[rVV10] PdPtTe4O10 [P-1, triclinic], atomically thin sheet, 2 ML: cleavage energy = 0.91 J/m2